Simulation summary

[r²SCAN+D3(BJ)] HfZrGeSi3N8 [Pm, #6] (remark: doubtful: it includes the strain energy of another functional's geometry): enthalpy of formation = -1.1 eV atom⁻¹
[GGA-PBE] Ru3Ga (0001) surface [P63/mmc, #194], 4.4 Å film: net magnetization = 0.0 μ_B/atom
[GGA-PBEsol] ordered In0.5Ga0.5P (11-20) surface [P3m1, #156], 8.1 Å film: IP = 5.4 eV
[GGA-PBE] B3 AlP (110) surface, 9.7 Å film (remark: doubtful: it includes the strain energy of another functional's geometry): surface energy γ = 0.9 J/m²
[HSE] ordered Sn0.25Si0.75 (11-20) surface [R3m, #160], 10.2 Å film, hydrogen-capped: calculated minimum direct band gap = 1.629 eV
[GGA-PBE] GaAlB4As6 [Cm, #8]: enthalpy of formation = 0.0 eV atom⁻¹
[GGA-PBE] Ga3Al2As4Sb [Cm, #8]: lattice parameter a = 7.144 angstrom, b lattice parameter = 4.127 angstrom, unit cell dimension c = 17.06 angstrom
[SevenNet-l3i5 (machine-learned potential)] CoNiGeSi [P21], (001) surface, 13.6 Å film: surface energy γ = 0.8 J/m²